crystal & symmetry & case & method & change of the net moment by a vacancy [μB] \\
\hline
B$_{2}$Ir$_{5}$Y$_{2}$ & R-3m, rhombohedral & V$_{\mathrm{Y}}^{0}$ center & r2SCAN & 0.00 \\